* NaCl-type indium phosphide: LDA density of states within about 0.2 eV of the Fermi energy 0.554 states/eV per atom, average Fermi velocity 7.558 10⁵ m/s, G_H 43.32 GPa, Young's modulus (Voigt–Reuss–Hill average) 112.0 GPa, c11 184.4 GPa, c12 42.37 GPa; vs experimental value: InP (F-43m): shear modulus = 33 GPa, Young's modulus = 89 GPa
* reidite (zirconium silicate), external pressure of 12 GPa: HSE06 photon energy at which the absorption coefficient reaches 10 μm⁻¹ 6.449 eV, reflectance at 589 nm 10.26 %, refractive index at a wavelength of 589 nm 1.942, optical constant k at λ = 589 nm 0.000, refractive index at a wavelength of 193 nm 2.424, optical constant k at λ = 193 nm 0.127; vs experimental value: ZrSiO4 (zircon, I41/amd) at ambient pressure: refractive index = 1.95 (average value)
* Co2Pd6Ni in Fmmm, (001) plane strained biaxially by +1.5%: GAM theoretical VBM–CBM gap 0.0 eV
* ordered In0.8Ga0.2P in R-3m, in the unit cell of In4GaAs5: r2SCAN (remark: doubtful) density of states within about 0.2 eV of the Fermi energy 0.507 states/eV per atom